thermal ALD of RhAl on Al/Rh-terminated RhAl(110) from [RhCl(CO)2]2, then Al(CH3CH(CH2)CH3)3, doses: 10 Pa for 2 s then 100 Pa for 10 s, with 5 s purges; a mean-field microkinetic model on RPBE//rev-vdW-DF2 (worse than guessing on published processes) (remark: this model missed its lab check; growth from the precursor alone may be false; the model has no sink for the precursor's carbon, so any that stays limits growth; unlimited, CVD-like growth from an endless supply of gas, off the film's composition); net Rh GPC at 300 °C: 5.4 atoms/nm²
thermal atomic layer deposition of Rh on Rh(100) using [RhCl(CO)₂]2 and HCOOH, doses: 10 Pa for 2 s then 100 Pa for 10 s, with 5 s purges; a mean-field microkinetic model on optB88-vdW//rev-vdW-DF2 (worse than guessing on published processes) (remark: this model missed its lab check; the model has no sink for the precursor's carbon, so any that stays limits growth; unlimited, CVD-like growth from an endless supply of gas); net Rh GPC at 200 °C: 0.53 atoms/nm²; net Rh GPC at 300 °C: 70 atoms/nm²; net Rh GPC at 400 °C: 1900 atoms/nm²